formula & space group & case & method & calculated band gap [eV] & observed \\
\hline
Cu$_3$TaAs$_2$I$_2$ & Cmm2 & at 1.5 GPa & GGA-PBE & 0.36 & - \\
scandium tantalum oxide Sc$_3$TaO$_7$ & C222$_1$ & - & revTPSS & 3.50 & - \\
intermetallic TaNb$_2$WRu$_2$ & P4mm & biaxial ε$_∥$ = +1.5%, (110) plane & r²SCAN & 0.00 & - \\
calcium zinc oxide CaZnO$_2$ & P3m1 & biaxial ε$_∥$ = +1%, (0001) plane & GGA-PBE & 2.43 & - \\
indium monosulfide & P-6m2 & biaxial ε$_∥$ = -1.5%, (0001) plane & B3PW91 & 2.17 & unstrained InS (orthorhombic, Pnnm): band gap 1.9 eV \\
scandium yttrium aluminum nitride ScYAl$_4$N$_6$ & Cm & - & GGA-PBE & 2.63 & - \\
YBaCuFeO5 & P4mm & - & rSCAN & 0.00 & - \\
Ge$_2$HfSiO$_6$ & I4mm & at 6 GPa & r²SCAN & 1.96 & - \\
PbB$_2$CGe & Ima2 & at 3 GPa & revPBE & 0.00 & - \\
ordered W$_{0.25}$Mo$_{0.75}$Si$_2$ & C2/m & biaxial ε$_∥$ = +0.8%, (001) plane & GGA-PBEsol & 0.00 & - \\
lithium lanthanum titanium selenide Li$_2$La$_2$Ti$_3$Se$_{10}$ & I4/mmm & at 4 GPa & r²SCAN & 0.00 & - \\
ordered Hg$_{0.5}$Zn$_{0.5}$Se & P3m1 & -1% uniaxial strain parallel to [0001] & GGA-PBE & 0.00 & - \\
intermetallic RuRhCo$_2$ & Cmmm & biaxial ε$_∥$ = +0.8%, (001) plane & r2SCAN+rVV10 & 0.00 & - \\
Bi$_4$NO$_4$Br & C2/m & -4.5% uniaxial deformation along [010], cell otherwise fixed & GGA-PBEsol & 0.63 & - \\
rhombohedral potassium niobate & R3m & at 2 GPa & GGA-PBE & 2.10 & - \\
lead zirconium niobium oxide Pb$_3$ZrNb$_2$O$_9$ & Cmmm & - & r²SCAN & 0.00 & - \\
ordered W$_{0.25}$Mo$_{0.75}$S$_2$ & - & 2D sheet & HSE06@PBE & 2.22 & - \\
Zn2InAl3O8 & R-3m & +3.6% shear strain between [1-100] and [0001] & r2SCANh & 4.29 & - \\
ordered Cd$_{0.5}$Zn$_{0.5}$S & R3m & biaxial ε$_∥$ = -3%, (0001) plane & HSE06@PBE & 2.18 & - \\
HfSnP$_2$I$_2$ & Pm & biaxial ε$_∥$ = -2%, (100) plane & optB88-vdW & 0.00 & - \\
cobalt(II) sulfide & P6$_3$/mmc & at 2 GPa & GGA-PBEsol & 0.00 & - \\
Sn4SSeTe2 & Pm & (001) in-plane biaxial strain of -0.8% & r²SCAN & 0.83 & - \\
La2ScTi & Pmm2 & - & PBE+rVV10L & 0.00 & - \\
stannite-type copper manganese tin sulfide & - & +1.5% uniaxial strain parallel to [100] & r2SCAN+rVV10 & 0.00 & unstrained Cu2MnSnS4 (stannite, I-42m): band gap 1.59 eV (direct) \\
strontium hafnium tin oxide Sr$_2$HfSnO$_6$ & P4/mmm & - & HSE06@PBE & 4.49 & - \\
tetragonal tin monophosphide & - & - & GGA-PBE & 0.00 & - \\
2H-WSe2 & P63/mmc & -1.2% biaxial strain in the (0001) plane & r2SCAN+rVV10 & 1.17 & unstrained WSe2 (layer-type, P63/mmc): band gap 1.2 eV \\
lanthanum nickel zinc germanide La$_2$Ni$_4$Zn$_3$Ge$_3$ & P6/mmm & biaxial ε$_∥$ = -2.4%, (0001) plane & GGA-PBE & 0.00 & - \\
In$_6$PAs$_2$Sb$_3$ & Cm & biaxial ε$_∥$ = +1%, (100) plane & r2SCAN+rVV10 & 0.00 & - \\
titanium tungsten oxide TiWO$_5$ & Pmn2$_1$ & at 6 GPa & GGA-PBEsol & 0.48 & - \\
AlGaAsP & Pmm2 & +2.4% biaxial strain in (010), no Poisson relaxation & GGA-PBE & 1.08 & - \\
α-quartz GeO2 & P3221 & - & HSE & 5.35 & band gap 6.6 eV (hexagonal, quartz type) \\